Crystal; Symmetry; Method; Volume [Å³ per atom]
trigonal Sr2ZnO2I2; P-3m1; r²SCAN+rVV10; 28.6